{"compound": "diamond cubic silicon", "space_group": "#227", "system": "C_{Si}-Sb_{Si} complex, charge 0, spin 1/2, about C3v symmetry, nucleus: Si with 1 C at 1.94 Å and 3 Si at 2.36 to 2.41 Å, 1.94 Å from the atom with the most spin, mean of 3 alike", "method": "r2SCAN on HSE06 geometries", "net spin on the atom (in its Voronoi cell) [electrons]": 0.011}